First-principles data

| Compound | Case | Functional | Remark | Result |
|---|---|---|---|---|
| polar orthorhombic (Pca21) Hf0.5Zr0.5O2 with Al on 6.25% of the cation sites, compensating vacancies on 1.56% of the O sites and uncompensated vacancies on 3.12% of the O sites | stress-free, one quasi-random Hf15Zr15Al2O61 cell | r2SCAN+rVV10 | - | volume per cation site 32.89 Å³; mean polar displacement of the anions from their fluorite sites 0.263 Å |
| wurtzite AlN alloyed with Ca and Ta at 8.33% and 4.17% of the cation sites, respectively | zero stress, one Al42Ca4Ta2N48 special quasirandom structure (SQS) | r2SCAN+rVV10 | - | volume per cation site 21.99 Å³; c/a ratio 1.584; mean internal parameter u 0.3842 |
| Sn-doped antipolar orthorhombic Pbca HfO2 with 37.5% of the cation sites occupied by Sn | zero stress, one Hf20Sn12O64 special quasirandom structure (SQS) | r2SCAN+rVV10 | - | volume per cation site 32.78 Å³ |
| wurtzite AlN with Li on 4.17% of the cation sites and V on 4.17% of the cation sites | stress-free, one quasi-random Al44Li2V2N48 cell | r2SCAN+rVV10 | - | volume per cation site 20.87 Å³; c/a ratio 1.595; mean internal parameter u 0.3826 |
| polar orthorhombic (Pca21) ZrO2 with Sr on 3.12% of the cation sites and compensating vacancies on 1.56% of the O sites | (111) film at -3% biaxial strain, one quasi-random Zr31SrO63 cell, lowest unconstrained path found for polarization reversal in 32 formula units | r2SCAN+rVV10 | - | volume per cation site (at the transition state) 33.02 Å³; calculated band gap (at the transition state) 4.02 eV |
| polar orthorhombic HfO2 (space group 29) with cation-site Dy at 6.25% and compensating O vacancies on 1.56% of the O sublattice | zero stress, single Hf30Dy2O63 SQS, lowest-energy unconstrained switching path found, 32 f.u. reversed | r2SCAN+rVV10 | 4f levels left out | volume per cation site (at the transition state) 33.20 Å³; calculated band gap (at the transition state) 3.93 eV |
| polar orthorhombic (Pca21) HfO2 with Ti on 9.38% of the cation sites | stress-free, one quasi-random Hf29Ti3O64 cell, uniform polarization reversal through the tetragonal structure | r2SCAN+rVV10 | the tetragonal structure is distorted | volume per cation site (at the transition state) 33.07 Å³; calculated band gap (at the transition state) 3.61 eV |
| La/Ta co-doped tetragonal HfO2 (P42/nmc) with 3.12% La and 3.12% Ta on the cation sites | zero stress, one Hf30LaTaO64 special quasirandom structure (SQS) | r2SCAN+rVV10 | the tetragonal cell is distorted, and is tetragonal only on average | volume per cation site 33.47 Å³ |
| Dy-doped wurtzite GaN with Dy on 4.17% of cation sites | zero stress, one Ga46Dy2N48 special quasirandom structure (SQS) | r2SCAN+rVV10 | - | volume per cation site 23.09 Å³; c/a ratio 1.624; mean internal parameter u 0.3775 |
| polar orthorhombic (Pca21) ZrO2 with Si on 6.25% of the cation sites | (111) film at -1% biaxial strain, one quasi-random Zr30Si2O64 cell, uniform polarization reversal with the polar and spacer layers swapping roles | r2SCAN+rVV10 | - | volume per cation site (at the transition state) 33.64 Å³; calculated band gap (at the transition state) 4.61 eV |
| polar orthorhombic (Pca21) ZrO2 with Ca on 3.12% of the cation sites and compensating vacancies on 1.56% of the O sites | (001) film at +3% biaxial strain, one quasi-random Zr31CaO63 cell | r2SCAN+rVV10 | - | volume per cation site 35.55 Å³; mean polar displacement of the anions from their fluorite sites 0.230 Å; mean in-plane stress (positive if tensile) 10.5 GPa |
| polar orthorhombic HfO2 (space group 29) with cation-site Al at 6.25% and compensating O vacancies on 1.56% of the O sublattice | film orientation (001), biaxial strain -3%, one Hf30Al2O63 SQS, switching path: uniform, via Pbcm, oxygen through the cation planes | r2SCAN+rVV10 | - | volume per cation site (at the transition state) 31.43 Å³; calculated band gap (at the transition state) 4.05 eV |
| polar orthorhombic ZrO2 (space group 29) with cation-site Y at 6.25% and compensating O vacancies on 1.56% of the O sublattice | polar-phase (111) in-plane lattice, ε∥ = +1%, this phase in its lowest-energy epitaxial orientation, single quasirandom Zr30Y2O63 supercell | r2SCAN+rVV10 | - | volume per cation site 34.64 Å³; mean in-plane stress (positive if tensile) 3.3 GPa |
| B-doped wurtzite Al0.75Sc0.25N with B on 12.5% of cation sites | zero stress, single Al30Sc12B6N48 SQS, lowest-energy unconstrained switching path found, 48 f.u. reversed | r2SCAN+rVV10 | - | volume per cation site (at the transition state) 21.50 Å³; c/a ratio (at the transition state) 1.517; calculated band gap (at the transition state) 2.59 eV |
| layered hexagonal (held flat) GaN with Mg on 12.5% of the cation sites and Ti on 12.5% of the cation sites | stress-free, one quasi-random Ga36Mg6Ti6N48 cell | r2SCAN+rVV10 | - | volume per cation site 22.27 Å³; c/a ratio 1.358 |
| HfO2:(V,N) in the polar Pca2₁ phase, 3.12% cation-site V and 1.56% anion-site N | fully relaxed, one Hf31VO63N SQS, uniform shift-across (SA) switching path through Pbcm, O passing through the cation planes | r2SCAN+rVV10 | - | volume per cation site (at the transition state) 32.17 Å³; calculated band gap (at the transition state) 2.52 eV |
| polar o-HfO2 co-doped on the cation sublattice with Ba (3.12%) and Nb (6.25%) | zero stress, one Hf29Nb2BaO64 special quasirandom structure (SQS) | r2SCAN+rVV10 | - | volume per cation site 33.49 Å³; mean polar displacement of the anions from their fluorite sites 0.291 Å |
| wurtzite GaN in which Zn replaces 2.08% of the cations and O replaces 2.08% of the anions | zero stress, single Ga47ZnN47O SQS, homogeneous polarization switching via the nonpolar h-BN-like phase | r2SCAN+rVV10 | - | volume per cation site (at the transition state) 22.23 Å³; c/a ratio (at the transition state) 1.426; calculated band gap (at the transition state) 1.87 eV |
| wurtzite-phase Zn0.67Mg0.33O in which sulfur occupies 2.08% of the anion positions | zero stress, one Zn32Mg16O47S special quasirandom structure (SQS) | r2SCAN+rVV10 | - | volume per cation site 23.67 Å³; c/a ratio 1.592; mean internal parameter u 0.3832 |
| polar orthorhombic (Pca21) ZrO2 with Al on 12.5% of the cation sites and compensating vacancies on 3.12% of the O sites | stress-free, one quasi-random Zr28Al4O62 cell, uniform polarization reversal with oxygen crossing the cation planes, through Pbcm | r2SCAN+rVV10 | the polar phase is strongly distorted | volume per cation site (at the transition state) 32.64 Å³; calculated band gap (at the transition state) 3.95 eV |
| layered hexagonal phase of AlN containing calcium at 12.5% and hafnium at 12.5% of the cation sites, constrained to stay flat | zero stress, one Al36Ca6Hf6N48 special quasirandom structure (SQS) | r2SCAN+rVV10 | - | volume per cation site 22.10 Å³; c/a ratio 1.269 |
| wurtzite Al0.75Sc0.25N with Y on 8.33% of the cation sites | (0001) film at +1% biaxial strain, one quasi-random Al32Sc12Y4N48 cell, uniform polarization reversal through the layered hexagonal structure | r2SCAN+rVV10 | - | volume per cation site (at the transition state) 21.51 Å³; c/a ratio (at the transition state) 1.362; calculated band gap (at the transition state) 1.82 eV |
| wz-GaN with Zr and compensating vacancies on 12.5% and 4.17% of the cation lattice sites, respectively | zero stress, one Ga40Zr6N48 special quasirandom structure (SQS) | r2SCAN+rVV10 | - | volume per cation site 23.48 Å³; c/a ratio 1.593; mean internal parameter u 0.3878 |
| ZrO2 + 12.5 at.% Sc + 12.5 at.% Ta (cation basis), orthorhombic Pbca, antipolar | zero stress, one Zr24Sc4Ta4O64 special quasirandom structure (SQS) | r2SCAN+rVV10 | - | volume per cation site 33.04 Å³ |